Simulation summary

Task: estimate the r2SCAN+rVV10 result for the reaction Hf(NMe2)4 → Hf(NMe2)3* + NMe2* (Hf(NMe2)4 = tetrakis(dimethylamido)hafnium) at a full inhibitor layer of p-toluidine (bound by toluidine → C7H8N* + ½ H2; 2.0 per nm²) on clean (110) facet of W (1.48 nm² of surface per supercell) (remark: an unconfirmed saddle; the inhibitors move aside, over an unknown barrier).
Answer: q<sub>Bader</sub> of the reacting W atom at the transition state 0.30 e, q<sub>Bader</sub> of the reacting Hf atom at the transition state 2.43 e and q<sub>Bader</sub> of the reacting N atom at the transition state -1.18 e